First-principles data

GaAlAsP in #25 was studied in GFN1-xTB (tight binding), where its V/N equals 22 Å^3/atom. GaIn2 in #139 was studied in DFT (PBEsol), where its V/N equals 23 Å^3/atom.